Calculated properties

At the transition-state theory on r2SCAN+rVV10 level, one H2 molecule in Si-rich a-SiN:H with 13 at.% H (Si$_{52}$N$_{56}$H$_{16}$ model) (at one cell's bottleneck, in a ring of 7 Si and 5 N atoms, centred 1.3 Å from the nearest atom of the undisturbed glass, closest contact H to H 1.54 Å) (remark: not checked against measurements; the glass is a bond-switching model; uncertain by an order of magnitude or more; a real film may be far more permeable) shows a log₁₀ gas permeability in mol·m/(m²·s·Pa), that cell, dilute limit, 25 °C of -59.4, a log₁₀ gas permeability in mol·m/(m²·s·Pa), that cell, dilute limit, 200 °C of -42.5 and a log₁₀ gas permeability in mol·m/(m²·s·Pa), that cell, dilute limit, 400 °C of -33.9. At the transition-state theory on r2SCAN+rVV10 level, one HF molecule in GeSe$_{2}$ glass (remark: not checked against measurements; a learned potential made the glass; uncertain by an order of magnitude or more; a real film may be far more permeable; in some cells a lower path may be missing, or what the saddle joins is unconfirmed, or the top is approximate, as no saddle converged) shows a log10 permeability in mol/(m s Pa) at 200 °C (dilute-gas limit, median of 5 cells) of -15.0 and a log10 permeability in mol/(m s Pa) at 400 °C (dilute-gas limit, median of 5 cells) of -14.9. At the transition-state theory on rev-vdW-DF2 on r2SCAN+rVV10 geometries level, one H2O molecule in amorphous La2Si2O7 (remark: not checked against measurements; a learned potential made the glass; may hold only below about 10^-4 Pa; for the intact gas, which may also react with the glass; uncertain by an order of magnitude or more; a real film may be far more permeable; in some cells what the saddle joins is unconfirmed, or the barrier is only a lower bound for its path, or a lower path may be missing) shows a log10 permeability in mol/(m s Pa) at 25 °C (dilute-gas limit, median of 5 cells) of -32.4. At the transition-state theory on r2SCAN on r2SCAN+rVV10 geometries level, one Kr atom in LaAlO$_{3}$ glass (remark: not checked against measurements; a learned potential made the glass; uncertain by an order of magnitude or more; a real film may be far more permeable; in some cells a lower path may be missing, or what the saddle joins is unconfirmed, or the barrier is only a lower bound for its path) shows a log10 permeability in mol/(m s Pa) at 25 °C (dilute-gas limit, median of 5 cells) of -96.7, a log10 permeability in mol/(m s Pa) at 200 °C (dilute-gas limit, median of 5 cells) of -66.4 and a log10 permeability in mol/(m s Pa) at 400 °C (dilute-gas limit, median of 5 cells) of -51.0. At the transition-state theory on r2SCAN+rVV10 level, one triplet O2 molecule in HfO$_{2}$ glass (at the migration bottleneck of one glass model, centred 1.52 Å from the nearest atom before gas insertion, tightest contact 2.11 Å from guest O to host O) (remark: not checked against measurements; a learned potential made the glass; bonds of the glass change; the search can miss sites where the gas takes an electron or reacts; for the intact gas, which may also react with the glass; the gas only turns or shifts at the saddle; the gas is partly an ion, which semilocal DFT favours; some of the gas's spin passes to the glass; a lower path may be missing; uncertain by an order of magnitude or more; a real film may be far more permeable) shows a log₁₀ gas permeability in mol·m/(m²·s·Pa), that cell, dilute limit, 25 °C of -79.9, a log₁₀ gas permeability in mol·m/(m²·s·Pa), that cell, dilute limit, 200 °C of -56.1 and a log₁₀ gas permeability in mol·m/(m²·s·Pa), that cell, dilute limit, 400 °C of -44.0.